Computed values

Calculations on Sn3PbCl8 (Cm, #8) with HSE06 (remark: doubtful: it includes the strain energy of another functional's geometry) yield a ΔH_mix relative to PbCl2 (P21/m) and SnCl2 (P21/m) of 3.601 meV/atom.